Computed values

HSE predicts that CoCu4Al5(010) (C2/m) (4.0 Å thick film) (remark: doubtful: it includes the strain energy of another functional's geometry) has a surface formation energy of 1.27 J m⁻².
MACE-MPA-0 (machine-learned potential) gives Sr2Ga3(001) (Cmcm) (6.5 Å thick film) a surface formation energy of 0.71 J m⁻².
GGA-PBEsol predicts that SrCuO6I(11-20) (P312) (5.1 Å thick film) has a surface formation energy of 0.93 J m⁻².
HSE gives the (100) surface of BaNiGa3 (I4mm) (8.8 Å film) (remark: doubtful: it includes the strain energy of another functional's geometry) a surface formation energy of 0.78 J m⁻².
PET-MAD-S 1.6 (machine-learned potential) gives Ru2CuAl3(110) (P4/mmm) (8.6 Å thick film) a surface formation energy of 2.14 J m⁻².
OFR2 gives RhGaO4(100) (I41md) (9.5 Å thick film) (remark: doubtful: it includes the strain energy of another functional's geometry) a surface formation energy of 1.23 J m⁻².
r2SCAN-L gives WNi3Zn2(110) (P4/mmm) (7.5 Å thick film) (remark: doubtful: it includes the strain energy of another functional's geometry) a surface formation energy of 2.10 J m⁻².
GGA-PBEsol gives the (100) surface of GaAlAs2 (Imm2) (9.3 Å film) a surface formation energy of 0.58 J m⁻².